{"formula": "BaAs₂O₆", "sg": "C2/c", "case": "under uniaxial strain of +1.5% in the [001] direction, other dimensions fixed", "xc": "DFT (PBEsol)", "remark": "doubtful", "hole effective mass (harmonic mean over directions) [m₀]": 1.813}
{"formula": "V2Se5", "sg": "Pmmn", "xc": "HSE06+D3", "volume per atom [Å³ per atom]": 29.2}